Calculated properties

With r2SCAN, we obtain for AgCu2La2 in Cmmm, No. 65 an unscreened Drude plasma energy of 4.09 eV, a minimum unscreened plasma energy over polarizations of 3.85 eV, a lowest bulk plasmon energy of 11.17 eV, a localised surface plasmon Q factor (−ε1/ε2) for 633 nm light of 0.98, an opaque-surface solar absorptance α_sol of 35 % and a luminous transmittance T_lum for a 10 nm thin film of 43 %.